rhombohedral ordered CaSe0.5Te0.5 [No. 166]
functional: r2SCAN
volume: 29.2 Å³/atom

CsKCa2Sb2 [P4mm]
functional: HSE06
calculated band gap: 2.10 eV

tetragonal HgAg2GeTe4 [No. 121]
functional: r2SCAN
highest zone-centre vibration of the computed cell: 217.8 cm⁻¹

BNbO4 [F-43m]
functional: PBEsol
remark: without LO-TO splitting
top optical phonon: 1116 cm-1

rhombohedral AlGaIn3Sb5 [No. 160], strained +3% in shear between [0001] and [1-100]
functional: PET-OMAD-S (machine-learned potential)
remark: without LO-TO splitting
top optical phonon: 308 cm-1

monoclinic ZrMgNa2Se4 [No. 10]
functional: PBEsol
transverse speed of sound in a polycrystal: 2.451 km/s
elastic Debye temperature: 286.5 K

orthorhombic Ni2Sc2Si [No. 71], under biaxial strain of -0.75% in the (001) plane
functional: HSE06
density of states within about 0.2 eV of the Fermi level: 0.474 states/eV per atom
energy relative to the unstrained cell: 1.497 meV/atom
mean in-plane stress, positive in tension: -1.998 GPa

trigonal TiSi3C4 [No. 156]
functional: PBEsol+DMFT
largest lasting moment of a d shell in the paramagnet: 0.000 μB
largest instantaneous moment of a d shell: 1.469 μB

CdAlInO4 [Imma]
functional: LDA
mean electron mass: 0.23 m_e

trigonal Ba3OS2 [No. 164], uniaxial strain ∥ [1-100]: +1.6%
functional: mBEEF
energy relative to the unstrained cell: 0.634 meV/atom
uniaxial stress, positive in tension: 0.500 GPa

Ta3Mo2 [R-3m]
functional: r2SCAN
volume: 16.9 Å³/atom

trigonal GaSc2Y3N6 [No. 156]
functional: AM05
remark: doubtful: the gap is so narrow that the bands may be inverted
mean electron mass: 0.24 m_e